First-principles data

With PBEsol, we obtain for intermetallic Ir₄BeZn₂Ga (P4/mmm) a heat of formation of -0.3 eV per atom.
Calculations on the Au/InAs(110) contact with r2SCAN with HSE06 band edges (remark: this method failed a lab check: a barrier's change between two contacts on one III–V crystal; this method failed a lab check: a barrier's change between two nitrides or other such compounds on Si or Ge) yield an electron barrier height of -0.247 eV and a hole barrier height of 0.496 eV. In the lab, Au on InAs shows a Schottky barrier for holes of 0.47 eV (interface Fermi level relative to valence-band maximum).
Calculations on Fm-3m NaCl(110) on Pnma GeSe(001), fit 2 with r2SCAN+rVV10 with HSE06 band edges yield a barrier height for holes going from NaCl to GeSe of -3.02 eV and a barrier height for electrons going from GeSe to NaCl of 2.34 eV.
Calculations on hexagonal WSe₂(0001)/monoclinic AlNbO₄(001) with r2SCAN+rVV10 yield a work of separation of 0.386 J/m^2, a smallest cross-interface atomic separation of 3.22 Å and an interface dipole of -0.154 eV.